{"compound": "TiNiRhCu", "space_group": "Pmmm", "method": "r2SCAN", "electrons per atom (filled shells, Ti 3d)": 2.9, "band centre from the Fermi level (filled shells, Ti 3d) [eV]": -3.21, "electrons per atom (filled shells, Ni 3d)": 8.9, "band centre from the Fermi level (filled shells, Ni 3d) [eV]": -2.29, "electrons per atom (filled shells, Rh 4d)": 8.4, "band centre from the Fermi level (filled shells, Rh 4d) [eV]": -3.55}